First-principles data

Q: What does HSE06 hybrid DFT give for RbInSe in Cmcm, #63 (+2% uniaxial strain along [010], other dimensions held)?
A: The computed band gap is 0.34 eV.

Q: What does r2SCAN+D3(BJ) give for HfZrSe2Te2 in Cm?
A: The density of states within about 0.2 eV of the Fermi level is 0.101 states/eV per atom.